Within PBEsol, Ba₄SbCl₅ [Immm] (at the lattice parameters of Ba₄AsCl₅) (remark: without LO-TO splitting) is found to have an ω_max(Γ) of 187 cm-1.
NiAs-type AuSn (ε_[11̄00] = +3%, uniaxial) was studied in r²SCAN (remark: doubtful: the k-mesh, or the interpolation on it, may be too coarse; without LO-TO splitting), where its ω_max(Γ) equals 158 cm-1.
Bi2S3 [R-3c] (+1.6% uniaxial strain along [0001]) was studied in HSE06 (remark: without LO-TO splitting), where its ω_max(Γ) equals 295 cm-1.
Within PET-OMAD-S (machine-learned potential), TiSi6C7 [R3m] (remark: without LO-TO splitting) is found to have an ω_max(Γ) of 887 cm-1.